First-principles data

| Compound | Space group | Method | Bulk modulus B [GPa] |
|---|---|---|---|
| CdMnO2 | I-42d | r²SCAN+U | 113 |
| Cr1 Li1 O6 Te2 | P21 | r²SCAN+U | 54 |
| magnesium tantalum oxide Mg6TaO8 | Cmme | r²SCAN | 165 |
| La4 O13 Ra1 Si3 | P63 | r²SCAN | 119 |
| Ge4 S1 Se3 | R3m | r²SCAN | 31 |
| Hf4C3N | Pm-3m | r²SCAN | 257 |
| Cl2 Hf2 N3 Ti2 | P-3m1 | LDA | 85 |
| NbMoO2F6 | C2 | r²SCAN+U+rVV10 | 50 |
| Cu3 Ga1 I2 Te2 | P-4m2 | r²SCAN | 48 |
| barium lead vanadium oxide BaPbV2O7 | Cc | r²SCAN+rVV10 | 60 |
| intermetallic DyCoGa5 | P4/mmm | r²SCAN | 99 |
| MgHfIr2 | Fm-3m | r²SCAN | 203 |
| intermetallic Zr3TiNi2 | Fd-3m | r²SCAN | 131 |
| barium lead ruthenium oxide Ba3PbRuO6 | R-3c | r²SCAN | 93 |
| silver magnesium aluminum sulfide AgMg2AlS4 | Pmn21 | r²SCAN | 64 |
| copper scandium gallium fluoride CuScGaF7 | P-1 | r²SCAN+D4 | 20 |
| Bi3 O4 Sr2 Te1 Y4 | P4/mmm | r²SCAN | 61 |
| magnesium mercury telluride Mg2HgTe3 | P61 | r²SCAN | 38 |
| LiFe2AlRh2O8 | P43212 | r²SCAN+U | 188 |
| Ir2 Ni3 O18 Pt3 Rh4 | P3 | r²SCAN+U | 233 |
| zinc gallium tin nitride ZnGa2SnN4 | I-4 | r²SCAN | 174 |
| potassium magnesium bismuth selenide KMg2BiSe | P21/c | r²SCAN+rVV10 | 33 |
| titanite-type CaAlSiO4F | - | r²SCAN | 140 |
| tantalum gallium carbide Ta4GaC4 | I4/m | PBEsol | 200 |